DFT results

According to BEEF-vdW, a neutral Ba-on-Pr antisite in Ba2PrSbO6 (R-3) (40-atom cell, from the pure elements) (remark: doubtful: it includes the strain energy of another functional's geometry) has a formation enthalpy of 2.89 eV.

According to N12, neutral antisite Ga on the Sb sublattice (site 6 of 7) in In₃Ga₃AlSb₇ (#8) (supercell size: 42 atoms, reference: pure elements) (remark: doubtful: it includes the strain energy of another functional's geometry) has a formation enthalpy of 1.24 eV.

According to r²SCAN, neutral antisite Ti on the Ni sublattice in BaTiNiP₂ (#119) (supercell size: 25 atoms, reference: pure elements) has a formation enthalpy of 0.44 eV.

At the GGA-PBEsol level, neutral antisite Se on the S sublattice (site 2 of 2) in ordered PbS₀.₅Se₀.₃₇₅Te₀.₁₂₅ (#2) (supercell size: 32 atoms, reference: pure elements) shows a formation enthalpy of 0.06 eV.

According to GGA-PBEsol, a neutral native Ba interstitial in BaLa₄ (#139) (in the lanthanum-rich limit, using a cell of 25 atoms) has a formation enthalpy of 1.38 eV.

According to r²SCAN, a neutral Al monovacancy in MnAlSi (#62) (supercell size: 24 atoms, reference: pure elements) (remark: doubtful) has a formation enthalpy of 2.41 eV.

According to optPBE-vdW, a neutral interstitial Li atom in CsLaIn₂Br₆ (#146) (supercell size: 40 atoms, reference: pure elements) (remark: doubtful: it includes the strain energy of another functional's geometry) has a formation enthalpy of -0.19 eV.

According to HSE, neutral antisite As on the Al sublattice (next to 2 As and 2 Sb) in ordered In₀.₅Al₀.₅As₀.₃₇₅Sb₀.₆₂₅ (#42) (supercell size: 32 atoms, reference: pure elements) (remark: doubtful: it includes the strain energy of another functional's geometry) has a formation enthalpy of 2.04 eV.

According to r²SCAN, a neutral Al-on-P antisite (site 7 of 8) in Ga3Al5P8 (R3m) (48-atom cell, from the pure elements) has a formation enthalpy of 4.47 eV.

According to r²SCAN, a neutral Zr monovacancy in ZrRuIrAl (#216) (supercell size: 32 atoms, reference: pure elements) has a formation enthalpy of 5.35 eV.

At the r²SCAN level, a neutral V vacancy in Ca2VIr3 (P63/mmc) (36-atom cell, from the pure elements) shows a formation enthalpy of 2.67 eV.

At the HSE level, neutral antisite La on the Ba sublattice in BaLaTe₂ (#160) (supercell size: 28 atoms, reference: pure elements) (remark: doubtful: it includes the strain energy of another functional's geometry) shows a formation enthalpy of 0.55 eV.